Pd at the Σ11 (113)[1-10] symmetric tilt grain boundary in fcc Cu, one solute atom per 0.85 nm²; r²SCAN (remark: not checked against measurements); energy change on moving the solute from a substitutional site in bulk Cu to the free-surface site where cleavage leaves it: -0.08 eV
Ta at the Cu(111)/TiN(111) coincidence interface with Ti-terminated TiN, one solute atom per 0.66 nm², matched at 4:3 surface cells, rotated by 30°, TiN strained by -2.4% and -2.4%; r²SCAN (remark: not checked against measurements; an idealized interface, with no sites tried inside the TiN; the conductor would break within itself first); free-surface segregation energy of a substitutional solute in bulk copper, segregated to the TiN fracture surface (negative if bound): 0.87 eV
magnesium at the coincidence-lattice interface of copper (111) with the aluminum-terminated (0001) face of α-phase Al2O3, one solute atom per 0.72 nm², matched at 13:4 surface cells, rotated by 13.9°, Al2O3 strained by -4.2% and -4.2%; r²SCAN (remark: not checked against measurements; an idealized interface, with no sites tried inside the Al2O3; the cell's two interfaces act on each other across the thin layer; the fracture surfaces are metastable); free-surface segregation energy of a substitutional solute in copper, segregated to the Cu fracture surface (negative if bound): -0.88 eV
Si at the coincidence interface of Cu(111) with two sheets of graphene, one solute atom per 0.66 nm², matched at 12:13 surface cells, rotated by 16.1°, graphene strained by -1.5% and -1.5%; r2SCAN+rVV10 (remark: not checked against measurements; an idealized interface, with no sites tried inside the graphene); free-surface segregation energy of a substitutional solute in copper, segregated to the Cu fracture surface (negative if bound): -0.46 eV